Computed values

Task: estimate the r2SCAN+rVV10 result for Ag4TeS5 [#8].
Answer: crystal density 5.01 g cm⁻³, decomposition energy ΔE_d (compound minus competing phases) 133 meV per atom and cohesive energy 3.00 eV/atom

Task: estimate the r2SCAN+rVV10 result for Ca2Ga3Si [#25].
Answer: crystal density 4.01 g cm⁻³, decomposition energy ΔE_d (compound minus competing phases) 3 meV per atom, cohesive energy 3.64 eV/atom and density of states at the Fermi level 0.26 per eV per atom

Q: What does DFT (r2SCAN) give for Ba3Sb2O6 [#2]?
A: The crystal density is 5.57 g cm⁻³, the decomposition energy ΔE_d (compound minus competing phases) is -35 meV per atom and the cohesive energy is 4.97 eV/atom.

Q: What does DFT (r2SCAN) give for Tb5CoBi2 [#62]?
A: The crystal density is 9.56 g cm⁻³, the decomposition energy ΔE_d (compound minus competing phases) is -23 meV per atom and the density of states at the Fermi level is 0.56 per eV per atom.

Task: estimate the r2SCAN+rVV10 result for Mg3ZnSe4 [#215].
Answer: crystal density 3.76 g cm⁻³, decomposition energy ΔE_d (compound minus competing phases) 27 meV per atom and cohesive energy 3.52 eV/atom

Q: What does DFT (r2SCAN) give for Nb5Pt3 [#65]?
A: The crystal density is 12.97 g cm⁻³, the decomposition energy ΔE_d (compound minus competing phases) is 75 meV per atom, the cohesive energy is 6.66 eV/atom and the density of states at the Fermi level is 0.70 per eV per atom.

Task: estimate the DFT (r2SCAN) result for Ba2TiO4 (barium orthotitanate) [#139].
Answer: crystal density 5.99 g cm⁻³, decomposition energy ΔE_d (compound minus competing phases) 15 meV per atom and cohesive energy 6.15 eV/atom
When Ba2TiO4 (P21/c) is measured, the density is 5.3 g/cm³ (pycnometric).

Q: What does DFT (r2SCAN) give for LuCuW2O8 [P2/c]?
A: The crystal density is 8.52 g cm⁻³, the decomposition energy ΔE_d (compound minus competing phases) is 5 meV per atom and the cohesive energy is 6.36 eV/atom.

Q: What does r2SCAN+rVV10 give for BaPt2In2 [I4/mmm]?
A: The crystal density is 10.53 g cm⁻³, the decomposition energy ΔE_d (compound minus competing phases) is 12 meV per atom, the cohesive energy is 4.72 eV/atom and the density of states at the Fermi level is 0.56 per eV per atom.

Task: estimate the r2SCAN+rVV10 result for YAs (yttrium arsenide) [#216].
Answer: crystal density 4.09 g cm⁻³ and cohesive energy 4.93 eV/atom
Experiment gives YAs (Fm-3m) a cohesive energy of 1043 kJ/mol, or 5.405 eV per atom (heats of formation). Experiment gives YAs (cubic, Fm-3m) a density of 5.59 g/cm³.

Task: estimate the r2SCAN+D4 result for PtTe [#166].
Answer: crystal density 11.63 g cm⁻³, decomposition energy ΔE_d (compound minus competing phases) -6 meV per atom and density of states at the Fermi level 0.44 per eV per atom

Task: estimate the r2SCAN+rVV10 result for Lu5NiPb3 [#189].
Answer: crystal density 11.70 g cm⁻³, cohesive energy 4.70 eV/atom and density of states at the Fermi level 0.647 per eV per atom

Task: estimate the hybrid DFT (HSE06) result for Ba15CaCu8O24 [#5].
Answer: crystal density 6.19 g cm⁻³ and decomposition energy ΔE_d (compound minus competing phases) 15 meV per atom

Q: What does DFT (r2SCAN) give for TaWB [Fmmm]?
A: The crystal density is 16.17 g cm⁻³, the decomposition energy ΔE_d (compound minus competing phases) is 157 meV per atom, the cohesive energy is 7.82 eV/atom and the density of states at the Fermi level is 0.24 per eV per atom.

Q: What does DFT (r2SCAN) give for Zr3Hg [Pm-3n]?
A: The crystal density is 9.04 g cm⁻³, the decomposition energy ΔE_d (compound minus competing phases) is -70 meV per atom, the cohesive energy is 4.60 eV/atom and the density of states at the Fermi level is 0.73 per eV per atom.

Q: What does DFT (r2SCAN) give for FeCo2Al4 [#139]?
A: The crystal density is 5.12 g cm⁻³, the decomposition energy ΔE_d (compound minus competing phases) is 90 meV per atom, the cohesive energy is 4.39 eV/atom and the density of states at the Fermi level is 0.22 per eV per atom.

Task: estimate the DFT (r2SCAN) result for V48N30F [#148] (NM calculation).
Answer: crystal density 6.16 g cm⁻³, cohesive energy 5.79 eV/atom and density of states at the Fermi level 0.528 per eV per atom

Task: estimate the DFT (r2SCAN) result for Hf3TiN4 [#166].
Answer: crystal density 11.95 g cm⁻³, decomposition energy ΔE_d (compound minus competing phases) 43 meV per atom, cohesive energy 7.25 eV/atom and density of states at the Fermi level 0.32 per eV per atom

Task: estimate the r2SCAN+U result for RbFeBP2O8(OH) [#14].
Answer: crystal density 3.19 g cm⁻³ and decomposition energy ΔE_d (compound minus competing phases) -13 meV per atom

Task: estimate the DFT (r2SCAN) result for SrGaGeH [#156].
Answer: crystal density 5.00 g cm⁻³, decomposition energy ΔE_d (compound minus competing phases) -51 meV per atom and cohesive energy 3.30 eV/atom

Task: estimate the DFT (r2SCAN) result for In4AsP3 [#38].
Answer: crystal density 4.93 g cm⁻³, decomposition energy ΔE_d (compound minus competing phases) 5 meV per atom and cohesive energy 3.20 eV/atom

Task: estimate the hybrid DFT (HSE06) result for CaLa2Mn6Rh7O24 [#148].
Answer: crystal density 6.77 g cm⁻³ and decomposition energy ΔE_d (compound minus competing phases) 59 meV per atom

Q: What does r2SCAN+U give for MnSc2O4 [#227]?
A: The crystal density is 4.01 g cm⁻³ and the decomposition energy ΔE_d (compound minus competing phases) is 0 meV per atom.

Task: estimate the r2SCAN+rVV10 result for Y5Si3 [P63/mcm].
Answer: crystal density 4.47 g cm⁻³, decomposition energy ΔE_d (compound minus competing phases) -53 meV per atom, cohesive energy 5.32 eV/atom and density of states at the Fermi level 0.51 per eV per atom
As measured, it has a density of 4.514 g/cm³ (X-ray).